Simulation summary

crystal & space group & system & method & disordering temperature T$_{dis}$ (DFT-scaled MLIP-CE) [K] & complete disordering temperature (MLIP-based cluster expansion, scaled to DFT) [K] & antisite fraction at 1000 K (MLIP cluster expansion scaled to DFT) [%] & E$_{ord}$ (MLIP-CE, scaled to DFT) [meV atom⁻¹] \\
\hline
Ag$_{2}$BeGeSe$_{4}$ & I$\bar{4}$, No. 82 & pair: Be Ge & PET-MAD scaled to r2SCAN, in a cluster expansion on structures that the potential relaxed and DFT didn't & 1850 & 1960 & 0.0 & 46 \\
LiPd$_{2}$Sn & Fm$\bar{3}$m, No. 225 & pair: Li Sn & PET-MAD scaled to r2SCAN, in a cluster expansion on structures that the potential relaxed and DFT didn't & 3640 & 3940 & 0.0 & 132 \\